Crystal; Symmetry; Case; Method; Result
Mo1 Se4 Ta1; P-6m2; using the MoVSe4 cell parameters; rVV10; lowest zone-centre optic mode frequency (negative when imaginary) 22.98 cm⁻¹
Hg1 O2 Rb2; I4/mmm; -; PBEsol; "lowest zone-centre optic mode frequency (negative when imaginary) 60.70 cm⁻¹; direction-averaged lattice contribution to the thermal conductivity at 300 K 1.838 W m-1 K-1; κL (⊥ c, 300 K) 1.486 W m-1 K-1; c-axis phonon thermal conductivity κph at T = 300 K 2.543 W m-1 K-1; mean phonon thermal conductivity κph at 300 K, excluding phonon-isotope scattering 1.845 W m-1 K-1"
ordered BeSe0.25Te0.75; P-4m2; P = 4 GPa; PBEsol; "lowest zone-centre optic mode frequency (negative when imaginary) 76.20 cm⁻¹; direction-averaged lattice contribution to the thermal conductivity at 300 K 55.33 W m-1 K-1; κL (⊥ c, 300 K) 60.16 W m-1 K-1; c-axis phonon thermal conductivity κph at T = 300 K 45.67 W m-1 K-1; mean phonon thermal conductivity κph at 300 K, excluding phonon-isotope scattering 82.80 W m-1 K-1"
Al1 Fe4 Si2 V1; R-3m; biaxially strained by -1.5% in the (10-10) plane; SevenNet-l3i5 (machine-learned potential); lowest zone-centre optic mode frequency (negative when imaginary) 130.8 cm⁻¹
ordered Mg0.25Cd0.75S; R3m; -; r2SCAN; "lowest zone-centre optic mode frequency (negative when imaginary) 34.46 cm⁻¹; direction-averaged lattice contribution to the thermal conductivity at 300 K 9.840 W m-1 K-1; κL (⊥ c, 300 K) 11.13 W m-1 K-1; mean phonon thermal conductivity κph at 300 K, excluding phonon-isotope scattering 10.21 W m-1 K-1"
Ba2 La1 O6 Zr1; C2/m; P = 12 GPa; PBEsol; lowest zone-centre optic mode frequency (negative when imaginary) 61.93 cm⁻¹
inverse Heusler Mn2RuSn; -; biaxially strained by -1.5% in the (111) plane; SevenNet-l3i5 (machine-learned potential); lowest zone-centre optic mode frequency (negative when imaginary) 130.6 cm⁻¹
ordered K0.4Li0.6I; C2/m; -; MACE-MPA-0+D3(BJ) (machine-learned potential); lowest zone-centre optic mode frequency (negative when imaginary) 33.27 cm⁻¹